* wurtzite AlN (P63mc), O on N's site next to Zr on Al's site, charge 0, spin 1, about Cs symmetry, nucleus: Al with 3 N at 1.88 to 1.93 Å and 1 O at 1.97 Å, 2.76 Å from the atom with the most spin: PBEsol on HSE06 geometries (remark: the ground state is unsure; the isotropic part lacks core polarization) isotropic ²⁷Al hyperfine coupling a 32.9 MHz, axial ²⁷Al hyperfine coupling b (A∥ = a + 2b) 4.54 MHz